{"compound": "Br2Cl4Rb2Sn", "space_group": "I4/mmm", "method": "GGA-PBEsol", "effective mass of electrons [mₑ]": 0.41}
{"compound": "strontium calcium molybdenum oxide SrCaMo2O8", "space_group": "I-4", "method": "r²SCAN", "effective mass of electrons [mₑ]": 2.75}
{"compound": "K4Sr3CdBi4", "space_group": "I-42m", "method": "r²SCAN", "effective mass of electrons [mₑ]": 0.16}
{"compound": "BaCd2Rb2S2Se2", "space_group": "Cm", "method": "GGA-PBEsol", "effective mass of electrons [mₑ]": 0.25}
{"compound": "manganese hafnium fluoride MnHfF6", "space_group": "R-3", "method": "r²SCAN", "remark": "doubtful", "effective mass of electrons [mₑ]": 1.32}
{"compound": "In4Se3S", "system": "sheet", "method": "rSCAN", "effective mass of electrons [mₑ]": 0.21}
{"compound": "BiGa2Mg4N8Sb", "space_group": "Pm", "method": "optPBE-vdW", "remark": "doubtful: the gap is so narrow that the bands may be inverted", "effective mass of electrons [mₑ]": 0.09}
{"compound": "SnTeS4", "space_group": "Pmn21", "system": "sheet, 4 layers", "method": "LDA", "remark": "doubtful", "effective mass of electrons [mₑ]": 0.47}
{"compound": "O3SiZn", "space_group": "Pnc2", "method": "r²SCAN", "effective mass of electrons [mₑ]": 0.33}
{"compound": "cesium magnesium thallium fluoride CsMgTlF4", "space_group": "I4mm", "method": "GAM", "effective mass of electrons [mₑ]": 0.64}
{"compound": "Te2AsPS", "space_group": "C2/m", "method": "r²SCAN+D3(BJ)", "effective mass of electrons [mₑ]": 0.13}
{"compound": "AsCsH", "space_group": "C2/m", "method": "LDA", "remark": "doubtful: the gap is so narrow that the bands may be inverted", "effective mass of electrons [mₑ]": 0.39}
{"compound": "Br2Cs2F4Pt", "space_group": "I4/mmm", "method": "N12", "effective mass of electrons [mₑ]": 0.60}
{"compound": "Hf-Ru-Pd-Bi compound Hf2RuPdBi2", "space_group": "I-42d", "method": "HSE", "effective mass of electrons [mₑ]": 0.22}
{"compound": "rosiaite-type CaO6Sb2", "method": "GGA-PBEsol", "effective mass of electrons [mₑ]": 0.39}
{"compound": "NbIrPb", "space_group": "F-43m", "method": "HSE", "effective mass of electrons [mₑ]": 0.27}
{"compound": "Sr4SeSI4", "space_group": "C2/m", "method": "GLLB-SC", "remark": "doubtful", "effective mass of electrons [mₑ]": 0.59}
{"compound": "Cd6S5Se", "space_group": "Cm", "method": "GGA-PBEsol", "effective mass of electrons [mₑ]": 0.11}
{"compound": "lithium scandium iodide LiScI4", "space_group": "C2/m", "system": "two-dimensional crystal, 4 layers thick", "method": "HSE06+D3", "remark": "doubtful", "effective mass of electrons [mₑ]": 0.73}
{"compound": "rubidium silver gold selenide RbAgAu2Se2", "space_group": "C2/m", "method": "r²SCAN", "effective mass of electrons [mₑ]": 0.36}
{"compound": "mercury sulfide HgS", "space_group": "Pnma", "method": "PBEsol+D3", "effective mass of electrons [mₑ]": 0.33, "experimental value": "HgS (β, F-43m): electron mass 0.028 m_e"}
{"compound": "rubidium potassium silver telluride RbKAg2Te2", "space_group": "P-3m1", "method": "r²SCAN+D4", "effective mass of electrons [mₑ]": 0.11}
{"compound": "ZnGa2S2Se2", "space_group": "P1", "method": "HSE", "effective mass of electrons [mₑ]": 0.20}
{"compound": "Br5Cs2MoO", "space_group": "I4mm", "method": "LDA", "effective mass of electrons [mₑ]": 1.46}